Computed values

Pb4MgSe5 in C2/m, monoclinic, neutral selenium antisite on the lead site (site 1 of 2), 30-atom supercell, referenced to the pure elements
functional: SevenNet-0 (machine-learned potential)
remark: doubtful: this method may have relaxed the cell to another structure than the given one
E_f: 1.74 eV

GaInPSb in Cm, monoclinic, neutral gallium vacancy defect (next to 3 P and 1 Sb), 36-atom supercell, referenced to the pure elements
functional: TM
remark: doubtful: it includes the strain energy of another functional's geometry
E_f: 2.80 eV

CuNiLa2Si4 in Amm2, orthorhombic, neutral silicon antisite on the nickel site, 32-atom supercell, referenced to the pure elements
functional: r2SCAN
E_f: 1.52 eV

AlCoTi in Cmcm, orthorhombic, neutral titanium antisite on the aluminum site, 36-atom supercell, referenced to the pure elements
functional: r2SCAN+rVV10
E_f: 0.95 eV

Y3Sn7 in Cmmm, neutral Sn vacancy (site 3 of 4), 30-atom cell, Y-rich
functional: HSE06
remark: doubtful: it includes the strain energy of another functional's geometry
E_f: -0.01 eV

Mo2WNbSi8 in I4/mmm, tetragonal, neutral silicon vacancy defect (next to 4 Mo, 5 Si and 1 W), 24-atom supercell, referenced to the pure elements
functional: SCAN
remark: doubtful: it includes the strain energy of another functional's geometry
E_f: 3.23 eV

Mo3TaSe6Te2 in P1, triclinic, neutral selenium vacancy defect (site 5 of 6), 24-atom supercell, referenced to the pure elements
functional: HSE06
remark: doubtful: it includes the strain energy of another functional's geometry
E_f: 2.59 eV

AlH3 in Cmcm, orthorhombic, neutral hydrogen vacancy defect (site 2 of 4), in the aluminum-rich limit, using a cell of 72 atoms
functional: PBEsol+D3(BJ)
remark: doubtful: it includes the strain energy of another functional's geometry
E_f: 1.37 eV

Ga2BN3 in Imm2, orthorhombic, neutral nitrogen vacancy defect (next to 1 B), 30-atom supercell, referenced to the pure elements
functional: WC
remark: doubtful: it includes the strain energy of another functional's geometry
E_f: 4.10 eV

Ge3Si2C in P3m1, neutral Si-on-Ge antisite (next to 1 C), 54-atom cell, from the pure elements
functional: LDA
remark: doubtful: it includes the strain energy of another functional's geometry
E_f: -0.39 eV

Sn3GeSi2N8 in R3m, rhombohedral, neutral silicon antisite on the nitrogen site (next to 1 Ge), 28-atom supercell, referenced to the pure elements
functional: optPBE-vdW
E_f: 6.42 eV

HfGe2SiO8 in C2/m, monoclinic, neutral germanium vacancy defect, 24-atom supercell, referenced to the pure elements
functional: r2SCAN+rVV10
remark: doubtful: it includes the strain energy of another functional's geometry
E_f: 11.18 eV

Sn2SiGe2 in P1, triclinic, neutral interstitial tin, 30-atom supercell, referenced to the pure elements
functional: HSE06
remark: doubtful: it includes the strain energy of another functional's geometry
E_f: 3.60 eV

Pt3RuY4 in P4/mmm, tetragonal, neutral platinum vacancy defect (site 1 of 2), 32-atom supercell, referenced to the pure elements
functional: vdW-DF2
remark: doubtful: it includes the strain energy of another functional's geometry
E_f: 2.22 eV

OsLa6I10 in P-1, triclinic, neutral osmium antisite on the iodine site (site 4 of 5), 34-atom supercell, referenced to the pure elements
functional: r2SCAN+D3(BJ)-ATM
remark: doubtful: it includes the strain energy of another functional's geometry
E_f: 5.48 eV

HgEu in Pm-3m, cubic, neutral mercury antisite on the europium site, in the mercury-rich limit, using a cell of 32 atoms
functional: r2SCAN
E_f: -0.29 eV